Calculated properties

Formula & Method & Remark & Activation energy Q for diffusion parallel to [1$\bar{2}$10], incl. any defect formation [eV] & Activation energy Q for diffusion parallel to [30$\bar{3}$$\bar{2}$], incl. any defect formation [eV] & Activation energy in the easiest direction minus the bulk value [eV] & Activation energy of the triple product sδD_gb minus that of bulk diffusion (easiest direction) [eV] \\
\hline
hydrogen diffusion along the (10$\bar{1}$3)[1$\bar{2}$10] symmetric tilt grain boundary in hexagonal close-packed ruthenium & RPBE & the same calculation in r2SCAN missed its lab check & 0.37 & 0.85 & -0.13 & -0.35 \\